r2SCAN+rVV10 gives a Mg(0001) coating on Al-ended Ti2AlC(0001) (211 MAX type) a work of separation of 1.59 J/m², a work of adhesion (at most twice the metal's surface energy) of 1.33 J/m², a contact angle of 0 degrees and a spacing of 2.48 Å.